First-principles data

Task: estimate the ωB97M-V/SMD//B3LYP-D4 with no outer waters result for [FeBr<sub>2</sub>(H<sub>2</sub>O)<sub>4</sub>]⁺ in aqueous solution (octahedral, sextet).
Answer: Wiberg bond order from Fe to Br 0.60, lowest Wiberg bond order from Fe to water 0.16 and highest Wiberg bond order from Fe to water 0.22